GaN, Be–vacancy complex (Be_Ga–V_N), charge +1, spin 1/2, about C3v symmetry, nucleus: Ga with 4 N at 1.93 to 1.98 Å, 3.08 Å from the atom with the most spin, mean of 6 alike by PBEsol on HSE06 geometries (remark: this charge is never the stable one; rough, as it's sensitive to the k-mesh; the isotropic part lacks core polarization) => A_iso(⁶⁹Ga) 32.8 MHz, ⁶⁹Ga anisotropic hyperfine parameter b (A∥ = a + 2b) 1.50 MHz